Computed values

Formula & Case & Functional & Remark & Hydrogen binding energy with respect to interstitial H 6.0 Å into amorphous InGaZnO4 (positive = bound), Fermi level at the conduction-band minimum of amorphous InGaZnO4 [eV] \\
\hline
N substituting for O, with H added, near the a-SiO2/a-InGaZnO4 interface & 6.3 Å into the amorphous InGaZnO4 from interface 2 & DFT-HSE06 & one site in one model; not checked against measurements & 0.91 \\